1. amorphous InGaZnO$_4$ generated with a cooling rate of 3 K/ps, In atom (bonded to 5 O at 2.02 to 2.26 Å) (the lower in coupling of 2 such), defect-free, quenched sample 5: DFT (r2SCAN) (remark: such values missed their lab check, which had only other elements; a learned potential made the glass; the sign means little, as η is near 1) QCC C_Q for In-115 -72 MHz, electric-field-gradient (EFG) asymmetry η 0.97